DFT results

* short-circuited Ir/o-Hf0.5Zr0.5O2/Ir heterostructure (polar Pca2_1 phase, all layers (111)-oriented), 6 cation planes thick, ordered alloy, fcc Ir strained to fit the film, abrupt single-domain model, polarization counted from cubic fluorite, with 1/2 O added for each outermost cation at its top interface, polarized toward the top interface: r2SCAN+rVV10 (remark: not checked against measurements) out-of-plane polarization change ΔPz from cubic fluorite to the film-center structure at zero field 37.9 μC/cm², electric flux density at the center of the film 39.3 μC/cm², mid-film ε⊥ (vs. bulk clamped to the film's in-plane lattice) -0.1 %, average out-of-plane polar cation–anion displacement in the bulk 0.17 Å
* (0001)-oriented wurtzite Al0.67Sc0.33N between short-circuited titanium-terminated TiN(111) electrodes, 8 cation planes thick, ordered alloy with zigzag chains of the rarer cation, rock-salt TiN strained to fit the film, single domain, with 1/3 F added for each outermost cation at its top interface, polarized away from the top interface: r2SCAN+rVV10 (remark: not checked against measurements; the electrode is strained by up to 5.6%; an interface reacted; a band edge is near the Fermi level in r2SCAN+rVV10, so carriers may spill into the film) zero-field surface-normal polarization of the local structure at mid-thickness (layered hexagonal P6₃/mmc phase taken as P = 0) 112.3 μC/cm², electric flux density at the center of the film 116.6 μC/cm²